Calculated properties

Within DFT (r2SCAN), CaScSe2 (P4/nmm) is found to have a lightness (L*) of 36, a color coordinate a* of -1, a b* (CIELAB color) of -12 and a C*$_{ab}$ of 12.

CuZn$_4$ (I4/m) was studied in DFT (r2SCAN), where its lightness (L*) equals 91, its color coordinate a* equals -1, its b* (CIELAB color) equals 0.00 and its C*$_{ab}$ equals 1.

Within DFT (r2SCAN), PdAuGa$_3$ (Immm) is found to have a lightness (L*) of 88, a color coordinate a* of -1, a b* (CIELAB color) of 4 and a C*$_{ab}$ of 4.

AgGa$_4$ (Imma) was studied in DFT (r2SCAN), where its lightness (L*) equals 93, its color coordinate a* equals 0.00, its b* (CIELAB color) equals 0.00 and its C*$_{ab}$ equals 0.00.